Within DFT (PBEsol), the (001) surface of MnP-type PdSi (space group Pnma) (6.1 Å film) is found to have an E_vac − EF of 4.59 eV.
Within DFT (PBE), InGaN₂ (010) (space group R3̄m) (thickness t = 7.9 Å) is found to have an E_vac − EF of 4.51 eV.